Calculations on a surface Hf atom (bonded to 6 O, and to N of the adsorbate; 1.8 Å below the adsorbate-free surface's top heavy atom; one of 2 alike) beside the adsorbed product of the step O-Hf(C5H5)(NMe2)2* + O → O-Hf(C5H5)(NMe2)(NMeCH2)* + OH (earlier: HfCp(NMe2)3 binds at O-H and loses NMe2 as HNMe2) on hydroxylated monoclinic HfO2(-111), with 2.3 terminal OH and 2.3 bridging OH per nm² (coverage 0.76 per nm²) with r2SCAN+rVV10 (remark: the product may have lower forms) yield a shortest bond length Hf-O of 2.07 Å, a longest bond length Hf-O of 2.25 Å and a bond length Hf-N (to the adsorbate) of 2.37 Å.